Calculated properties

Q: What does r2SCAN+rVV10 give for the reaction Ru(acac)2(CO)2 → Ru(acac)2(CO)* + CO* (Ru(acac)2(CO)2 = bis(acetylacetonato)dicarbonylruthenium) on bare Ru(0001) slab (supercell area of 1.57 nm²)?
A: The Bader charge of the reacting C atom at the transition state is 0.86 e.